formula; symmetry; system; method; result
orthorhombic ReB; Pnma; -; HSE; calculated VBM–CBM gap 0.0 eV
trigonal KSnGaF6; P312; -; r²SCAN; calculated minimum direct energy gap 4.391 eV
monoclinic SrMoF6; C2/m; ε_biax = +1.5% in the (100) plane; GGA-PBEsol; "lattice parameter a 6.663 Å; b lattice parameter 6.667 Å; c lattice constant 5.535 Å; D_calc 4.269 g/cm^3; average nearest-neighbor distance 2.024 Å; minimum first-shell distance around F 1.918 Å"
SrMgZrPt2; I-4m2; -; MACE-MPA-0 (machine-learned potential); frequency of the lowest Γ-point optical mode (negative values denote imaginary frequencies) 79.03 1/cm